DFT results

crystal, space group, theory, Δn, refractive index n, experimental value
IGZO (ZnInGaO4), "R3m, #160", "r²SCAN, of the electrons alone, at long wavelengths", 0.010, 2.022, -
HfOS, P213, "r²SCAN, of the electrons alone, at long wavelengths", 0.000, 2.554, -
La2ZnO4, Cmce, "r²SCANh, of the electrons alone, at long wavelengths", 0.120, 2.111, -
alpha-strontium monoaluminate, -, "r²SCAN, of the electrons alone, at long wavelengths", 0.010, 1.659, "refractive index = 1.649 (at 589 nm, least principal value)"
orthorhombic strontium zirconium trioxide, "Pnma, #62", "PBE0, of the electrons alone, at long wavelengths", 0.008, 1.999, -
LuBiO3, "R3c, #161", "r²SCANh, of the electrons alone, at long wavelengths", 0.028, 2.153, -
GaGeO3, P-31m, "HSE06, of the electrons alone, at long wavelengths", 0.068, 1.879, -
CaMg3(CO3)4, "R-3, #148", "r²SCAN, of the electrons alone, at long wavelengths", 0.172, 1.632, "CaMg3(CO3)4 (huntite, R32): refractive index = 1.615 (powder, at 589 nm, approximate, orientation unresolved, grains under 2 um, oil immersion)"